Computed values

Pd3Au5 (P4mm) was studied in EAM (force field) (remark: without LO-TO splitting), where its highest optical phonon frequency at Γ equals 175 1/cm.

FeMn3La4Si4 (#25) was studied in PW91 (remark: doubtful: it includes the strain energy of another functional's geometry), where its ΔEf equals -0.51 eV atom⁻¹.

zinc-blende CdSe (F-43m) (+1% biaxial strain in the (001) plane) was studied in bond-order (force field), where its strain energy Es equals 1.119 meV atom⁻¹ and its average in-plane stress (tensile positive) equals 0.623 GPa.

Zn3Zr (#221) was studied in r²SCAN (remark: without LO-TO splitting), where its highest optical phonon frequency at Γ equals 223 1/cm.

Within PBE+U, FeEu2B4 (#72) is found to have a ΔEf of 0.40 eV atom⁻¹.

Within PBE+U, CrInCaF6 (#150) is found to have a maximum local spin moment of 2.940 μ_B.

Within r2SCAN+D3(BJ), PtHfS4 (#10) is found to have a theoretical density of 6.782 g/cm^3, a mean NN distance of 2.437 Å, a length of lattice vector a of 5.777 Å, a lattice parameter b of 3.589 Å, a lattice parameter c of 5.928 Å and a conventional-cell β of 91.71 °.

CuNiTi2 (#11) (+0.75% uniaxial strain along [001]) was studied in LDA, where its maximum distance from Cu to its first-shell neighbors equals 2.630 Å and its average lateral strain equals -0.241 %.

Hf3ZrO8 (Pmm2) (+3% uniaxial strain along [010], other dimensions held) was studied in SevenNet-l3i5 (machine-learned potential), where its strain energy Es equals 10.57 meV atom⁻¹ and its applied uniaxial stress (σ > 0 for tension) equals 9.672 GPa.

A sheet of ZrLaBr2 (+1.2% biaxial strain in its plane) was studied in r²SCAN, where its average DOS within approximately ±0.2 eV of the Fermi level equals 1.067 states/eV per atom, its strain energy Es equals 1.788 meV atom⁻¹ and its average in-plane stress (tensile positive) equals 0.895 N/m.

Within GGA-PBEsol, a sheet of MoSeTe (+3% uniaxial strain along a shortest lattice vector) (remark: doubtful) is found to have an electron affinity χ of 3.60 eV.

Within PW91, InNiLi2 (#216) is found to have a bulk modulus of 62 GPa.

Within GGA-PBEsol, InGaAl2Sb4 (P-42m) is found to have a ΔEf of -0.11 eV atom⁻¹.

Within PET-OMAD-S (machine-learned potential), NiTiZr2Si4 (#6) (-3% biaxial strain in the (010) plane) is found to have an average volume per atom of 15.0 Å^3/atom.

Co9S8 (Fm-3m) (+1.5% biaxial strain in the (110) plane) was studied in MACE-MPA-0 (machine-learned potential), where its strain energy Es equals 4.293 meV atom⁻¹ and its average in-plane stress (tensile positive) equals 3.249 GPa.

A sheet of GePH6F was studied in GGA-PBEsol (remark: doubtful), where its average of the 3 shortest interatomic distances from the Ge site equals 1.549 Å.

Within LDA, TcO2 (P42/mnm) is found to have an average DOS within approximately ±0.2 eV of the Fermi level of 0.607 states/eV per atom.

Within rev-vdW-DF2, Pb3SnS4 (#6) is found to have a theoretical density of 6.906 g/cm^3, a mean NN distance of 2.906 Å, a length of lattice vector a of 4.207 Å, a lattice parameter b of 4.187 Å, a lattice parameter c of 11.86 Å and a conventional-cell β of 90.02 °.

Within PET-OMAD-S (machine-learned potential), Be5CdS3Te3 (#156) is found to have an average volume per atom of 19.5 Å^3/atom.

TiPtSiGe (Pmc21) (+3% biaxial strain in the (001) plane) was studied in GGA-PBEsol (remark: doubtful: it relaxed to a cell whose proportions differ from the given one's by over 8%), where its average DOS within approximately ±0.2 eV of the Fermi level equals 0.670 states/eV per atom, its strain energy Es equals 13.05 meV atom⁻¹ and its average in-plane stress (tensile positive) equals 4.032 GPa.

Within MS2, PbAuYMg (#216) (+2% biaxial strain in the (001) plane) (remark: doubtful) is found to have a strain energy Es of 3.159 meV atom⁻¹.

Zn2HgMg2Te5 (#160) (R3m order with 12% unlike pairs) was studied in GGA-PBE, where its theoretical density equals 5.130 g/cm^3, its mean NN distance equals 2.744 Å, its length of lattice vector a equals 4.533 Å and its lattice parameter c equals 111.1 Å.

SnSi7C8 (P3m1) (-0.8% biaxial strain in the (0001) plane) was studied in r²SCAN, where its theoretical smallest direct gap equals 2.645 eV.

MoTiS5 (#31) (at 1 GPa) was studied in GGA-PBEsol (remark: doubtful: the cell's symmetry or starting geometry may have kept it from a lower structure), where its average volume per atom equals 22.2 Å^3/atom.

AlNi2Ag (#216) (at 3 GPa) was studied in CHGNet 0.3.0 (machine-learned potential), where its average volume per atom equals 12.8 Å^3/atom.

Within LDA, ordered Ge0.5Sn0.5O2 (#5) is found to have an effective mass of electrons of 0.49 m0.

Within GGA-PBEsol, K3SbO4 (#217) is found to have a ΔEf of -1.56 eV atom⁻¹.

NiIrSi (#216) (on the lattice of CoNiSi) was studied in PET-OMat-S (machine-learned potential), where its elastic stiffness c11 equals 336.0 GPa, its elastic stiffness c12 equals 327.4 GPa and its elastic stiffness c44 equals -55.57 GPa.

Within GLLB-SC, yttrium oxide (#167) (+0.75% biaxial strain in the (0001) plane) is found to have an effective mass of electrons of 0.50 m0.

Within RPBE, lutetium tantalate (#7) is found to have an effective mass of electrons of 1.76 m0.

NiHoAs (#194) was studied in GGA-PBE, where its length of lattice vector a equals 4.053 Å and its lattice parameter c equals 15.21 Å.

Within SevenNet-0 (machine-learned potential), NbTa2P3 (#38) is found to have a GH of 79.83 GPa, a Hill Young's modulus EH of 208.1 GPa, a Hill-averaged Poisson ratio of 0.303, a vL (polycrystal) of 5.467 km/s, a polycrystalline shear wave velocity of 2.905 km/s and a Debye temperature from elastic constants of 383.3 K.